Formula & Symmetry & Case & Functional & Remark & Result & expt. \\
\hline
K$_2$SF$_2$Cl$_4$ & I4/mmm, no. 139 & lattice parameters set to K$_2$SeF$_2$Cl$_4$ values & DFT-r2SCAN & - & m$_h$* (harmonic average over directions) 1.716 m₀ & - \\
Cs3KRb2Te6 & Imm2, #44 & - & PBEsol+D3 & - & m$_h$* (harmonic average over directions) 1.166 m₀ & - \\
K2Ga2As3 & P21/c & +1.5% uniaxial strain along [100] & DFT-PBEsol & - & m$_h$* (harmonic average over directions) 0.360 m₀; strain-induced change in total energy 1.136 meV atom⁻¹; uniaxial stress (tension positive) 0.944 GPa & - \\
Mg$_2$Be$_4$Se$_3$Te$_3$ & P3m1, no. 156 & lattice parameters set to Cd$_2$Be$_4$Se$_3$Te$_3$ values & rSCAN & - & m$_h$* (harmonic average over directions) 0.476 m₀ & - \\
SiO$_2$ & P2$_1$/c, no. 14 & ε$_{biax}$ = -1.5% in the (100) plane & DFT-r2SCAN & - & m$_h$* (harmonic average over directions) 2.557 m₀; strain-induced change in total energy 0.695 meV atom⁻¹; ⟨σ$_∥$⟩ (tension positive) -0.614 GPa & - \\
zinc-blende CdS & - & ε_[110] = +2%, uniaxial & DFT-PBEsol & - & m$_h$* (harmonic average over directions) 0.281 m₀; strain-induced change in total energy 1.519 meV atom⁻¹; uniaxial stress (tension positive) 0.989 GPa & unstrained CdS (P63mc): hole mass = 0.81 m_e (300 K) \\
MgCd$_6$S$_7$ & R3m, no. 160 & ε$_{biax}$ = +0.75% in the (0001) plane & DFT-r2SCAN & - & m$_h$* (harmonic average over directions) 0.496 m₀; strain-induced change in total energy 0.673 meV atom⁻¹; ⟨σ$_∥$⟩ (tension positive) 0.720 GPa & - \\
LiAgC2 & P-6m2 & +3% biaxial strain in the (0001) plane, other dimensions held & DFT-PBEsol & - & m$_h$* (harmonic average over directions) 1.375 m₀; strain-induced change in total energy 2.807 meV atom⁻¹; ⟨σ$_∥$⟩ (tension positive) 1.450 GPa & - \\
KLiCdO$_2$ & C2/m, no. 12 & - & DFT-r2SCAN & doubtful & m$_h$* (harmonic average over directions) 2.307 m₀ & - \\
MgGa$_2$SSe$_3$ & P1, no. 1 & - & DFT-r2SCAN & - & m$_h$* (harmonic average over directions) 0.625 m₀ & - \\
C$_6$H$_2$B$_2$Cl$_2$Se$_4$ & P$\bar{1}$, no. 2 & - & r²SCAN+D3(BJ) & doubtful & m$_h$* (harmonic average over directions) 3.121 m₀ & - \\
K$_4$Au$_2$PBi & Amm2, no. 38 & - & LMBJ & doubtful & m$_h$* (harmonic average over directions) 2.000 m₀ & - \\